compound; case; theory; remark; adsorption energy penalty vs. the clean surface (positive = weaker binding) [eV]
Al(CH3)3 adsorbed on Mo(110) already carrying 2.9 (CH3)3CN adsorbates per square nanometre; slab area 1.75 × 10⁻¹⁴ cm² per cell; rev-vdW-DF2; "this method missed its lab check on clean surfaces; an adsorbed state may be short-lived; the clean surface's cell may differ in width"; 1.18